DFT results

| Compound | Case | Method | Remark | Result |
|---|---|---|---|---|
| bare RuAl(110) | surface Al atom (bonded to 6 Ru and 3 Al, and to C and 2 Co of the adsorbate; level with the adsorbate-free surface's top heavy atom) beside intact adsorbed dicobalt hexacarbonyl tert-butylacetylene, coverage 1.00 per nm² | RPBE ΔSCF on r²SCAN+rVV10 geometries | its lab check passed, but had no case like this; partly dissociated, with a bond stretched by over 18%; its calibration, in a metal, may not carry over; at best metastable, as a reacted form is lower | Al 2p3/2 binding energy (referenced to the Fermi level, calibrated to one measured line) 72.18 eV |
| Si0.5Ge0.5(100) with all dimers as OH–Si–Ge–H, alternating in orientation along the row | Al atom (in C2H6Al; bonded to 2 C, and to O of the surface) of the adsorbed product of the step O-H* + AlMe3 → O-AlMe2* + CH4, areal coverage of 0.82 per square nanometer | HSE06 ΔSCF on r²SCAN+rVV10 geometries | its lab check passed, but had no case like this; one random arrangement of the alloy; its calibration, in a metal, may not carry over; the product may have lower forms | Al 2p3/2 binding energy (referenced to the vacuum level of the adsorbate-free surface, calibrated to one measured line) 78.61 eV |
| adsorbate-free Co(0001) | Al atom (bonded to 2 C, and to 3 Co of the surface) of intact adsorbed AlEt3, areal coverage of 1.19 per square nanometer | r²SCAN ΔSCF on r²SCAN+rVV10 geometries | its lab check passed, but had no case like this; partly dissociated, with a bond stretched by over 18%; its calibration, in a metal, may not carry over; at best metastable, as a reacted form is lower | Al 2p3/2 binding energy (referenced to the Fermi level, calibrated to one measured line) 72.38 eV |
| adsorbate-free Al(111) | surface Al atom (bonded to 8 Al, and to Cl of the adsorbate; 0.1 Å above the adsorbate-free surface's top heavy atom) beside reacted ClF3 (split into Cl (on Al) and 3 × F (on Al)), areal coverage of 0.91 per square nanometer | r²SCAN ΔSCF on r²SCAN+rVV10 geometries | its lab check passed, but had no case like this; other products may be lower | Al 2p3/2 binding energy (referenced to the Fermi level, calibrated to one measured line) 73.05 eV; ΔBE(Al 2p3/2) vs. the substrate peak 0.40 eV; initial-state Al 2p3/2 chemical shift referenced to the substrate signal 0.48 eV; final-state contribution to the Al 2p3/2 core-level shift relative to the substrate peak -0.08 eV |
| (-111)-oriented monoclinic HfO2 after surface hydroxylation (2.3 × 10¹⁴ terminal and 2.3 × 10¹⁴ bridging OH groups/cm²) | Al atom (in C3H8AlO2; bonded to 2 O, and to 2 O of the surface) of the adsorbed product of the step O-AlMe(OiPr)* + H2O → O-Al(OH)(OiPr)* + CH4 (earlier: AlMe2(OiPr) monomer binds at O-H and loses Me as CH4), areal coverage of 0.76 per square nanometer | HSE06 ΔSCF on r²SCAN+rVV10 geometries | its lab check passed, but had no case like this; its calibration, in a metal, may not carry over; the product may have lower forms | Al 2p3/2 binding energy (referenced to the vacuum level of the adsorbate-free surface, calibrated to one measured line) 78.95 eV |
| bare β-Si3N4(0001) | Al atom (bonded to 3 N of the surface) of reacted AlMe2(OiPr) (split into Al (on N), 2 × CH3 (on Si) and C3H7O (on Si)), coverage 0.67 per nm² | PBEsol ΔSCF on r²SCAN+rVV10 geometries | its lab check passed, but had no case like this; the surface is metastable, as it has a lower form; its calibration, in a metal, may not carry over; other products may be lower | Al 2p3/2 binding energy (referenced to the vacuum level of the adsorbate-free surface, calibrated to one measured line) 80.21 eV |
| bare Ge(100), with buckled dimers (p(2×2)) | Al atom (in C4H10AlO; bonded to O and C, and to 2 Ge of the surface) of the adsorbed product of the step AlMe2(OiPr) → AlMe(OiPr)* + Me*, coverage 0.78 per nm² | HSE06 ΔSCF on r²SCAN+rVV10 geometries | its lab check passed, but had no case like this; its calibration, in a metal, may not carry over; the product may have lower forms | Al 2p3/2 binding energy (referenced to the vacuum level of the adsorbate-free surface, calibrated to one measured line) 78.66 eV |
| bare cubic TaN(100), distorted | Al atom (bonded to 3 C, and to N of the surface) of intact adsorbed AlEt3, coverage 0.65 per nm² | RPBE ΔSCF on r²SCAN+rVV10 geometries | its lab check passed, but had no case like this; the thin slab distorts; the surface is metastable, as it has a lower form; the slab is probably too thin, so it may be 0.4 eV off; its calibration, in a metal, may not carry over | Al 2p3/2 binding energy (referenced to the Fermi level, calibrated to one measured line) 73.47 eV |
| amorphous Al2O3 with 7.2 OH per nm² | Al atom (in C2H6Al; bonded to 2 C, and to 2 O of the surface) of the adsorbed product of the step O-H* + AlMe3 → O-AlMe2* + CH4, coverage 0.90 per nm² | PBEsol ΔSCF on r²SCAN+rVV10 geometries | its lab check passed, but had no case like this; one small patch, and a learned potential made the glass; the surface is metastable, as it has a lower form; its calibration, in a metal, may not carry over; the product may have lower forms | Al 2p3/2 binding energy (referenced to the vacuum level of the adsorbate-free surface, calibrated to one measured line) 78.45 eV |